Calculated properties

orthorhombic NiFeSi2 (space group Pmn21), -1.5% biaxial strain in the (001) plane by PET-OMat-S (machine-learned potential) → volume 11.7 Å³/atom
InGaZnO4 (space group R3m), +0.8% biaxial strain in the (0001) plane by HSE → theoretical smallest direct gap 2.776 eV [measured: unstrained InGaZnO4 (R-3m): band gap 3.5 eV (single crystal)]